1. Ti2Ru3RhAl2 in P4/mmm: PET-OMAD-S (machine-learned potential) shear modulus (Hill average) 106.8 GPa, Young's modulus (Hill average) 272.2 GPa, elastic constant C11 372.2 GPa, elastic constant C12 120.5 GPa, elastic constant C13 114.5 GPa, elastic constant C33 370.0 GPa
2. Ti3NbCN3 in R3m: PET-MAD-S 1.6 (machine-learned potential) shear modulus (Hill average) 151.8 GPa, Young's modulus (Hill average) 380.0 GPa, elastic constant C11 442.4 GPa, elastic constant C12 144.4 GPa, elastic constant C13 173.5 GPa, elastic constant C33 426.0 GPa
3. Ca3SnSe4 in Cmmm: PET-OMAD-S (machine-learned potential) shear modulus (Hill average) 30.01 GPa, Young's modulus (Hill average) 75.33 GPa, Poisson's ratio (Hill average) 0.255, longitudinal speed of sound in a polycrystal 4.523 km/s, transverse speed of sound in a polycrystal 2.593 km/s, elastic Debye temperature 290.2 K
4. BaCaAs2 in P-6m2: PBEsol shear modulus (Hill average) 24.58 GPa, Young's modulus (Hill average) 61.98 GPa, elastic constant C11 74.63 GPa, elastic constant C12 33.98 GPa, elastic constant C13 24.51 GPa, elastic constant C33 73.84 GPa
5. AgCuHgSnTe4 in I-4: PBEsol shear modulus (Hill average) 16.06 GPa, Young's modulus (Hill average) 43.36 GPa, elastic constant C11 61.97 GPa, elastic constant C12 41.61 GPa, elastic constant C13 41.61 GPa, elastic constant C33 59.39 GPa
6. Hg3S2Se in Cmc2_1: SevenNet-l3i5 (machine-learned potential) shear modulus (Hill average) 12.90 GPa, Young's modulus (Hill average) 35.44 GPa, Poisson's ratio (Hill average) 0.374, longitudinal speed of sound in a polycrystal 2.963 km/s, transverse speed of sound in a polycrystal 1.331 km/s, elastic Debye temperature 146.6 K
7. Cu3BS4 in I-42m: MACE-MPA-0 (machine-learned potential) shear modulus (Hill average) 32.27 GPa, Young's modulus (Hill average) 86.66 GPa, elastic constant C11 117.0 GPa, elastic constant C12 80.85 GPa, elastic constant C13 76.61 GPa, elastic constant C33 124.9 GPa
8. CaIrGe2 in R-3m: MACE-MPA-0 (machine-learned potential) shear modulus (Hill average) 18.81 GPa, Young's modulus (Hill average) 51.92 GPa, elastic constant C11 146.9 GPa, elastic constant C12 84.85 GPa, elastic constant C13 42.03 GPa, elastic constant C33 76.71 GPa